Computed values

[rev-vdW-DF2] NaBi₃O₄Cl₂ in Amm2, orthorhombic: cell volume per atom = 18.6 Å³ per atom
[r²SCAN] HfVB₄ in P6/mmm, hexagonal: r2SCAN resistivity of a square wire of width 8 nm at 300 K = 17.2 uOhm cm